Simulation summary

GeS2 in I-42d, +2.4% biaxial strain in the (110) plane by MACE-MPA-0 (machine-learned potential) => strain energy 3.711 meV per atom, average in-plane stress (tensile positive) 0.985 GPa
ordered FrBa₀.₅Sr₀.₅F₃ in Fm3̄m, -1% isotropic strain within the (111) plane by r2SCAN meta-GGA => strain energy 0.696 meV per atom, average in-plane stress (tensile positive) -0.467 GPa
ordered Sc₀.₅In₀.₅WN₃ in Pm, -2% isotropic strain within the (100) plane by vdW-DF3-opt2 => strain energy 7.536 meV per atom, average in-plane stress (tensile positive) -4.027 GPa
Cs₂KNaOI₂ in Immm, +2.4% isotropic strain within the (001) plane by PET-OMat-S (machine-learned potential) => strain energy 4.574 meV per atom, average in-plane stress (tensile positive) 0.725 GPa
β-PtO2 in Pnnm, -4.5% uniaxial strain along [001] by r2SCAN meta-GGA => strain energy 25.72 meV per atom, longitudinal stress in uniaxial tension (+) or compression (−) -16.18 GPa
CdPb2S3 in Immm, -0.8% biaxial strain in the (001) plane by DFT (PBEsol) => strain energy 1.096 meV per atom, average in-plane stress (tensile positive) -0.933 GPa
HgBe₃S₃Se in R3m, under uniaxial strain of -1% in the [112̄0] direction by DFT (PBEsol) => strain energy 0.560 meV per atom, longitudinal stress in uniaxial tension (+) or compression (−) -1.048 GPa
Hf2SnS3Se3 in P3m1, +3% biaxial strain in the (0001) plane, other dimensions held by r²SCAN+D3(BJ) => strain energy 20.36 meV per atom, average in-plane stress (tensile positive) 4.263 GPa